compound & space group & system & functional & remark & result \\
\hline
clean Cu(111) & - & reaction Hf(NMe2)4 → C8H23HfN4* + H* (by C-H scission; Hf(NMe2)4 = tetrakis(dimethylamido)hafnium) at a full inhibitor layer of CF3COOH (bound by CF3COOH → C2O2F3* + ½ H2; 6.1 per nm²), at a gas pressure of 10 Pa, in a 1.48 nm² simulation cell & transition-state theory on r²SCAN+rVV10 & not checked against measurements; a higher saddle may lie on the way; a product has no bond to the surface, and might desorb; a surface atom is drawn up, over an unknown barrier; an unconfirmed saddle; the inhibitors move aside, over an unknown barrier; with estimated vibrations & decadic logarithm of the reverse reaction rate constant, k in s⁻¹, at 250 °C -7.5 \\
fragmentation of adsorbed SiBrN(CH$_3$)$_2$ into N(CH$_3$)$_2$ and SiBr adspecies on Si-terminated t-WSi$_2$(112) & - & - & r²SCAN+rVV10//rev-vdW-DF2 & not checked against measurements & ΔE$_r$ (each adsorbed species calculated separately) -0.01 eV \\
orthorhombic HfO$_2$ (hafnium(IV) oxide) & Pca2$_1$ & point defect $\mathrm{V_{Hf}}$, charge -1, spin 1/2, about C1 symmetry, nucleus: O with 4 Hf at 2.14 to 2.29 Å, 2.48 Å from the atom with the most spin & PBEsol on HSE06 geometries & the state is in doubt; the electron may be partly the host's own & isotropic hyperfine interaction with the oxygen-17 nucleus -0.06 MHz; electron–nuclear dipolar coupling constant T for ¹⁷O (A∥ = A$_{iso}$ + 2T) -5.81 MHz; eQV_zz/h at the ¹⁷O nucleus -1.11 MHz; atomic spin population (Voronoi partitioning) 0.035 electrons \\
the gas-phase dissociative ionization e⁻ + SiCl3(NHtBu) → SiCl2(NHtBu)⁺ + Cl + 2 e⁻ & - & - & B2GP-PLYP-D3(BJ)//ωB97X-D3(BJ) & not checked against measurements & thermochemical threshold at 0 K 11.27 eV \\
sinoite (disilicon dinitride oxide) & - & $\mathrm{V_{N}}$-$\mathrm{V_{Si}}$, charge 0, spin 1/2, about C1 symmetry, nucleus: Si with 2 O at 1.64 to 1.66 Å and 2 N at 1.76 to 1.80 Å, part of the defect, 3.3 Å from the atom with the most spin & DD-PBE0 on HSE06 geometries & - & atomic spin population (Voronoi partitioning) -0.001 electrons \\
gas-phase dissociation ZrCl3(OSiMe3) → ZrCl3 + OSiMe3 & - & - & PBE0-D3(BJ)//ωB97X-D3(BJ) & not checked against measurements & D_0 5.66 eV \\
polar orthorhombic ZrO$_2$ whose cation sites are 6.25% Gd and 3.12% Si, with 1.56% of the O sites vacant to compensate & - & cell and ions relaxed to zero stress, single Zr$_{29}$Gd$_2$SiO$_{63}$ SQS cell & DFT-LDA & not checked against measurements & a lattice parameter 5.210 Å; lattice parameter b 5.037 Å; unit-cell parameter c 5.058 Å \\
YNi2Ge2 & I4/mmm & r2SCAN structure & LAK & - & average Fermi velocity 5.44 ×10⁵ m/s \\
4H-carborundum & P6$_3$mc & point defect $\mathrm{Ru_{C}}$, site 2a, first coordination shell 4 × Si, average site–Si distance 1.89 Å & HSE06 hybrid DFT & - & nearest-neighbour Ru–Si distance, charge state -1 2.18 Å; Ru dopant offset from the lattice site at q = -1 0.55 Å; nearest-neighbour Ru–Si distance, charge state -2 2.20 Å; Ru dopant offset from the lattice site at q = -2 0.64 Å \\
clean (0001) facet of α-phase Al$_2$O$_3$ & - & ordered monolayer of the phosphonic acid C10H6F17O3P (R-PO(OH)2 → RPO3H* + H*, R = 1H,1H,2H,2H-perfluorodecyl, H* on a surface anion), 3.41 molecules/nm², 2 per cell & optB88-vdW on rev-vdW-DF2 geometries & this kind of calculation missed its lab check; such changes were mostly too negative; protons moved, so the layer isn't quite the equation's product; includes a rearrangement of the surface & vacuum level shift ΔE$_{vac}$ on coating, excluding band bending 1.50 eV \\
TMGa adsorbed on the clean Al(111) surface & - & coverage 0.91 per nm², reacted: split into GaC2H6 (on Al) and CH3 (on Al), 1 Ga-C bond opened & rev-vdW-DF2 & the same calculation in r2SCAN+rVV10 missed its lab check; other products may be lower & reactive adsorption energy relative to the gas-phase molecule (negative = exothermic) -0.75 eV \\
gas-phase reaction Ru(CO)5 → Ru(CO)4 + CO & - & - & a collision-limit estimate on ωB97M-V//PBE0-D3(BJ) with Lindemann falloff & not checked against measurements & log10 of the upper-bound first-order rate constant (s⁻¹) at 300 °C under 100 Pa of N$_2$ 5.0 \\